We ran r2SCAN on the (001) surface of Au6CuIn2 (P42/mnm, No. 136) (8.0 Å film) and found that its γ_surf is 1.01 J m-2.
We ran PBEsol on the (11-20) surface of La4Zn3Ga (R-3m, No. 166) (13.1 Å film) (remark: doubtful: the cell's symmetry or starting geometry may have kept it from a lower structure) and found that its γ_surf is 0.91 J m-2.
We ran PBEsol on the (110) surface of WPd5Cu4 (P4/mmm) (7.9 Å film) and found that its γ_surf is 2.05 J m-2.
We ran PBEsol on the (001) surface of LaTiO3 (C2/m, No. 12) (5.8 Å film) and found that its γ_surf is 1.43 J m-2.
We ran r2SCAN on the (10-10) surface of Sc4RhPt2Zn (R-3m, No. 166) (6.6 Å film) and found that its γ_surf is 1.56 J m-2.
We ran HSE06 on the (010) surface of LuWO4 (P2/c, No. 13) (5.5 Å film) (remark: doubtful: it includes the strain energy of another functional's geometry) and found that its γ_surf is 0.78 J m-2.
When the (0001) surface of Co2Si3 (P-3m1, No. 164) (4.6 Å film) is calculated with SevenNet-l3i5 (machine-learned potential), the γ_surf is 1.15 J m-2.
When the (0001) surface of Ta5Mo2 (R-3m, No. 166) (19.5 Å film) is calculated with HISS (remark: doubtful: it includes the strain energy of another functional's geometry), the γ_surf is 3.88 J m-2.
When the (100) surface of K5H3F2 (C2/m, No. 12) (11.1 Å film) is calculated with SevenNet-0+D3(BJ) (machine-learned potential), the γ_surf is 0.50 J m-2.
We ran PET-OMAD-S (machine-learned potential) on the (010) surface of Ag5In2Sn2 (P-1, No. 2) (10.2 Å film) and found that its γ_surf is 0.65 J m-2.
We ran PBEsol on the (100) surface of SrAg2Al2 (I4/mmm, No. 139) (4.3 Å film) and found that its γ_surf is 1.01 J m-2.
We ran r2SCAN on the (010) surface of SrS2 (C2/c, No. 15) (9.0 Å film) and found that its γ_surf is 0.75 J m-2.
When the (110) surface of NbN (I41md, No. 109) (5.1 Å film) is calculated with r2SCAN, the γ_surf is 2.95 J m-2.
We ran PET-OMat-S (machine-learned potential) on the (101) surface of Ta4IrCo (P4/mcc, No. 124) (7.8 Å film) and found that its γ_surf is 2.47 J m-2.
We ran r2SCAN on the (010) surface of WAlO4 (P21/c) (6.8 Å film) and found that its γ_surf is 1.17 J m-2.
We ran MACE-MPA-0 (machine-learned potential) on the (100) surface of tetragonal Sr2FeMoO6 (I4/m, No. 87) (11.0 Å film) and found that its γ_surf is 0.88 J m-2.